## Rb3H3P2O8 (C2/m)
DFT-r2SCAN results
remark: has imaginary modes
wavenumber of the most imaginary phonon mode: -874 cm^-1
highest lattice vibrational frequency: 1508 cm^-1
maximum ω_LO(Γ): 1508 cm^-1

## LaY3N4 (P2/c)
DFT-r2SCAN results
remark: has imaginary modes
wavenumber of the most imaginary phonon mode: -51 cm^-1
highest lattice vibrational frequency: 555 cm^-1

## Bi6VO12 (R-3)
DFT-r2SCAN results
remark: has imaginary modes
wavenumber of the most imaginary phonon mode: -155 cm^-1

## Na2Bi5AuO11 (P4/mbm)
DFT-r2SCAN results
remark: has imaginary modes
wavenumber of the most imaginary phonon mode: -271 cm^-1
highest lattice vibrational frequency: 977 cm^-1
maximum ω_LO(Γ): 977 cm^-1

## Ba₂F₅ (Ibam, #72)
DFT-r2SCAN results
remark: has imaginary modes
wavenumber of the most imaginary phonon mode: -82 cm^-1

## Rh₂MnTeO₈ (P2/m, #10)
r2SCAN+U results
remark: has imaginary modes
wavenumber of the most imaginary phonon mode: -60 cm^-1

## VInO₄ (I4₁/amd, #141)
DFT-r2SCAN results
remark: has imaginary modes
wavenumber of the most imaginary phonon mode: -22 cm^-1
highest lattice vibrational frequency: 969 cm^-1
maximum ω_LO(Γ): 953 cm^-1

## BaCo₂(PO₄)₂·H₂O (C2, #5)
r2SCAN+U results
remark: has imaginary modes
wavenumber of the most imaginary phonon mode: -187 cm^-1
highest lattice vibrational frequency: 3683 cm^-1
maximum ω_LO(Γ): 3683 cm^-1

## V₂ZrSrO₈ (C2/m, #12)
DFT-r2SCAN results
remark: has imaginary modes
wavenumber of the most imaginary phonon mode: -33 cm^-1
highest lattice vibrational frequency: 999 cm^-1
maximum ω_LO(Γ): 995 cm^-1

## Ni₂ZnTeO₆ (Pnnm, #58)
r2SCAN+U results
remark: has imaginary modes
wavenumber of the most imaginary phonon mode: -131 cm^-1
highest lattice vibrational frequency: 871 cm^-1
maximum ω_LO(Γ): 871 cm^-1

## RhBiLa₂O₆ (P2₁/c, #14)
DFT-r2SCAN results
remark: has imaginary modes
wavenumber of the most imaginary phonon mode: -38 cm^-1
highest lattice vibrational frequency: 577 cm^-1
maximum ω_LO(Γ): 573 cm^-1

## orthorhombic Ti₂La₂O₇ (Cmc2₁, #36)
DFT-r2SCAN results
remark: has imaginary modes
wavenumber of the most imaginary phonon mode: -91 cm^-1
highest lattice vibrational frequency: 838 cm^-1
maximum ω_LO(Γ): 832 cm^-1